Simulation summary

Crystal & Space group & System & Method & Remark & Potential energy over the perfect crystal's (at the trajectory's highest frame) [eV] \\
\hline
MoS2 & - & recoiling Mo atom, 2H polytype, bonded to 6 S, 150-atom cell at 0 K, at r2SCAN+rVV10's lattice, kicked along [1 -0.71 -0.29 -0.73], 24° from pointing at a bonded neighbour, on a line that passes 1.0 Å from the S atom 2.2 Å ahead, one trajectory after a recoil of 20.6 eV & r²SCAN & not checked against measurements & 16.83 \\
silicon carbide (SiC) & P6$_{3}$mc & silicon recoil atom, PKA in 4H (one of the polytype's inequivalent sites, bonds to 4 C), 192-atom supercell at 0 K, launched ~3° from [11$\bar{2}$0], 37° from a nearest-neighbour bond, impact parameter 0.2 Å to the Si atom 3.1 Å in front, E$_{PKA}$ = 56.3 eV, one trajectory & HSE06 on r2SCAN geometries & not checked against measurements & 45.05 \\